Simulation summary

monoclinic CoRhO4 (P2/m, #10) / r2SCAN+D3(BJ) (remark: doubtful: the cell and its end members may not have kept one structure) / ΔH_mix relative to CoO2 (R-3m) and RhO2 (R-3m): 19.35 meV atom⁻¹